Simulation summary

rock-salt AgF (Fm-3m) (-1.2% uniaxial strain along [001]) was studied in DFT (LDA), where its softest optical mode frequency at q = 0 (negative if unstable) equals 206.0 cm-1.
Within GFN1-xTB (tight binding), SnGe8Si (Cm) is found to have a softest optical mode frequency at q = 0 (negative if unstable) of 42.17 cm-1.
Within MACE-MPA-0 (machine-learned potential), AlGaInP3 (Cm) is found to have a softest optical mode frequency at q = 0 (negative if unstable) of 85.99 cm-1.
hcp Re (P63/mmc) (+1.5% biaxial strain in the (0001) plane) was studied in PET-OMAD-S (machine-learned potential), where its softest optical mode frequency at q = 0 (negative if unstable) equals 112.8 cm-1.
InGaAl2P4 (P-42m) was studied in DFT-PBE, where its softest optical mode frequency at q = 0 (negative if unstable) equals 80.47 cm-1 and its orientationally averaged electronic relative permittivity εr,∞ equals 9.416.
Within DFT (LDA), CdI2-type zirconium(IV) telluride is found to have a softest optical mode frequency at q = 0 (negative if unstable) of 102.5 cm-1.
Nb3Sr2BaO9 (P4/mmm) was studied in MACE-MPA-0 (machine-learned potential), where its softest optical mode frequency at q = 0 (negative if unstable) equals 46.04 cm-1.
Within DFT-PBEsol, CdSbS2Br (C2/m) is found to have a softest optical mode frequency at q = 0 (negative if unstable) of 35.27 cm-1, an orientationally averaged electronic relative permittivity εr,∞ of 9.132 and a long-wavelength index of refraction (isotropic average) of 3.022.
wurtzite Si0.5Ge0.5 (P6_3mc) was studied in DFT (LDA), where its softest optical mode frequency at q = 0 (negative if unstable) equals 69.08 cm-1.
Within PET-OMat-S (machine-learned potential), ordered Sc0.5In0.5N (P-6m2) (+2.4% uniaxial strain along [0001]) is found to have a softest optical mode frequency at q = 0 (negative if unstable) of -94.55 cm-1.
SnCdCu2O4 (P-3m1) was studied in SevenNet-l3i5 (machine-learned potential), where its softest optical mode frequency at q = 0 (negative if unstable) equals 27.29 cm-1.
Within PET-MAD-S 1.6 (machine-learned potential), Ti2CN (P4/mmm) (-1.6% uniaxial strain along [100]) is found to have a softest optical mode frequency at q = 0 (negative if unstable) of 248.9 cm-1.